{"compound": "monoclinic Mg2Al3GaO8", "space_group": "Cm, No. 8", "method": "optPBE-vdW", "V/N [A^3/atom]": 9.0}
{"compound": "tetragonal YAg3P", "space_group": "P4mm, No. 99", "method": "DFT-PBEsol", "V/N [A^3/atom]": 18.9}